DFT results

Compound & Symmetry & Functional & Atomic volume [Å3/atom] \\
\hline
HgZn3Se4 & Cm, no. 8 & PET-MAD-S 1.6 (machine-learned potential) & 24.4 \\
MgCdGe2P4 & I-4, no. 82 & DFT-PBEsol & 22.0 \\